Q: What does r²SCAN give for Al/F co-substituted polar orthorhombic Hf0.5Zr0.5O2, Al at 6.25% of the cation sublattice and F at 3.12% of the anion sublattice (stress-free, one quasi-random Hf15Zr15Al2O62F2 cell, single domain, axis 1 the long one and 3 along the polarization as counted from fluorite) (remark: not checked against measurements)?
A: The elastic stiffness coefficient c44 (Voigt notation) is 84 GPa, the elastic stiffness coefficient c55 (Voigt notation) is 72 GPa and the elastic stiffness coefficient c66 (Voigt notation) is 109 GPa.

Task: estimate the GGA-PBEsol result for polar orthorhombic (Pca21) HfO2 with Lu on 6.25% of the cation sites and compensating vacancies on 1.56% of the O sites ((111) film at -2% biaxial strain, one quasi-random Hf30Lu2O63 cell, single domain, axis 1 the long one and 3 along the polarization as counted from fluorite) (remark: not checked against measurements).
Answer: elastic stiffness coefficient c44 (Voigt notation) 87 GPa, elastic stiffness coefficient c55 (Voigt notation) 90 GPa and elastic stiffness coefficient c66 (Voigt notation) 127 GPa

Task: estimate the GGA-PBEsol result for Al/H co-substituted polar orthorhombic HfO2, Al at 3.12% of the cation sublattice and H at 1.56% of the anion sublattice (stress-free, one quasi-random Hf31AlO63H cell, single domain, axis 1 the long one and 3 along the polarization as counted from fluorite) (remark: not checked against measurements).
Answer: elastic stiffness coefficient c44 (Voigt notation) 90 GPa, elastic stiffness coefficient c55 (Voigt notation) 87 GPa and elastic stiffness coefficient c66 (Voigt notation) 129 GPa

Task: estimate the r2SCAN+rVV10 result for Sc/W co-substituted Pca2₁ Hf0.5Zr0.5O2 (Sc on 12.5% of cation sites, W on 6.25% of cation sites) (stress-free, one quasi-random Hf13Zr13Sc4W2O64 cell, single domain, axis 1 the long one and 3 along the polarization as counted from fluorite) (remark: not checked against measurements).
Answer: elastic stiffness coefficient c44 (Voigt notation) 87 GPa, elastic stiffness coefficient c55 (Voigt notation) 82 GPa and elastic stiffness coefficient c66 (Voigt notation) 120 GPa

Task: estimate the r2SCAN+rVV10 result for polar orthorhombic (Pca21) HfO2 with Mg on 3.12% of the cation sites, compensating vacancies on 1.56% of the O sites and uncompensated vacancies on 1.56% of the O sites (stress-free, one quasi-random Hf31MgO62 cell, single domain, axis 1 the long one and 3 along the polarization as counted from fluorite) (remark: not checked against measurements).
Answer: elastic stiffness coefficient c44 (Voigt notation) 90 GPa, elastic stiffness coefficient c55 (Voigt notation) 89 GPa and elastic stiffness coefficient c66 (Voigt notation) 127 GPa

Task: estimate the GGA-PBEsol result for vacancy-compensated 12.5 cation% La-doped HfO2 in the polar Pca21 structure (3.12% of O sites vacant, layer-by-layer dopant filling of adjoining cation planes stacked along a) (stress-free, Hf28La4O62 cell, single domain, axis 1 the long one and 3 along the polarization as counted from fluorite) (remark: not checked against measurements).
Answer: elastic stiffness coefficient c44 (Voigt notation) 72 GPa, elastic stiffness coefficient c55 (Voigt notation) 69 GPa and elastic stiffness coefficient c66 (Voigt notation) 93 GPa